ωB97X-D3(BJ) predicts that gaseous ReO (name: rhenium monoxide) (remark: a ground state's spin is unsure; lacks the spin-orbit correction) has a vibrational zero-point energy of 0.067 eV and an ω_harm of 1073 cm-1.
r²SCAN predicts that the Zr_Hf-V_O complex in monoclinic hafnium dioxide in P2_1/c (4-coordinate O site, mean O–Hf bond length 2.20 Å, spin-only moments 1 μB (charge -1) and 0 μB (charge -2)) (remark: the spin is unsure; one charge would lose its carrier to a band; such barriers missed their lab check, and real ones can be far lower) has a classical electron trapping barrier from configuration-coordinate potential energy curves, defect charge -1 before capture of 0.22 eV and a Marcus-theory energy barrier to electron capture, initial charge -1 of 0.21 eV.